DFT results

Task: estimate the r²SCAN ΔSCF on r²SCAN+rVV10 geometries result for a surface Ru atom (bonded to 9 Ru, and to N of the adsorbate; 0.1 Å above the adsorbate-free surface's top heavy atom; one of 2 alike) beside intact adsorbed N2O on clean Ru(0001) surface (surface coverage 0.99 nm⁻²) (remark: at best metastable, as a reacted form is lower).
Answer: Ru 3d5/2 core-electron binding energy (CEBE) from EF on a scale anchored to one measured line 279.82 eV, ΔEB(Ru 3d5/2) relative to the substrate line -0.17 eV, Ru 3d5/2 XPS shift due to initial-state effects, measured from the substrate's own peak -0.08 eV and Ru 3d5/2 final-state shift vs. the substrate line -0.09 eV